| formula | space group | functional | average energy of a set of vacancies [eV] |
|---|---|---|---|
| Ba$_8$Zn$_9$Al$_2$Si$_{35}$ | R3, rhombohedral | r²SCAN | 1.74 |
| Os$_3$AlSi$_2$ | P-3m1, trigonal | r²SCAN | 1.83 |
| Sc$_2$Nb$_3$Si$_4$ | P2$_1$/c, monoclinic | r²SCAN | 2.81 |
| Sc$_3$Cu$_4$Au | P4/mmm, tetragonal | r²SCAN | 1.23 |
| Zr$_4$TiGe$_3$ | I4/mcm, tetragonal | r²SCAN | 2.20 |
| Y$_2$RuSi | Amm2, orthorhombic | r²SCAN | 2.00 |
| TaFeAl | Imma | r²SCAN | 2.79 |
| W$_2$ReRh$_3$ | P2$_1$/m, monoclinic | r²SCAN | 3.04 |